At the HSEsol+SOC level, the (100) surface of SiSn (space group Pmna) (8.3 Å film, hydrogen-capped) (remark: doubtful: this k-mesh is coarse for a metal) shows an ionization energy of 4.9 eV.
At the DFT (r2SCAN) level, an orthorhombic Cd$_4$S$_4$SeZn(010) slab (space group Imm2) (t$_{film}$ = 8.1 Å) shows an ionization energy of 6.1 eV.